Simulation summary

ZrWSi4 (#38)
functional: GGA-PBE
E_form: -0.25 eV atom⁻¹

ZrVSi2 (#26)
functional: GGA-PBEsol
remark: doubtful: it includes the strain energy of another functional's geometry
E_form: -0.63 eV atom⁻¹

Cd3GaN (Pm-3m)
functional: GGA-PBEsol
E_form: 0.49 eV atom⁻¹

Cu2AgSn (Fm-3m)
functional: GGA-PBEsol
E_form: 0.03 eV atom⁻¹